Calculated properties

trigonal Hf2 N1 in #164, (101̄0)-oriented surface, 8.3 Å film; DFT-HSE06 (remark: doubtful: it includes the strain energy of another functional's geometry); surface formation energy: 2.79 J/m^2
Mg2AuGaSe4 in I-42m, (100) surface, 14.8 Å film; DFT-HSE06; surface formation energy: 0.54 J/m^2